DFT results

At the PET-OMat-S+D3(BJ) (machine-learned potential) level, Sb substituting for Mg in Mg6TiO8 (space group Fm-3m) (1 in 24) shows a substitutional energy of 6.2 eV. At the optB86b-vdW level, bismuth substituting for antimony in lanthanum rhodium antimonide La₆RhSb₂ (space group P31m) (sublattice concentration 1/6) (remark: doubtful: it includes the strain energy of another functional's geometry) shows a substitutional energy of 0.5 eV. At the HSE06+D3(BJ) level, Na substituting for Nb (site 1 of 3) in 4H-NbSe2 (space group P-6m2) (1 in 16) (remark: doubtful: the cells may differ in a second way, such as a distortion that only some of them made, so their differences needn't come from the stated change) shows a substitutional energy of 3.1 eV. According to PET-OMat-S (machine-learned potential), chlorine substituting for selenium (3-fold site) in strontium molybdenum selenide SrMo₆Se₈ (space group R3̄) (sublattice concentration 1/16) has a substitutional energy of -0.7 eV.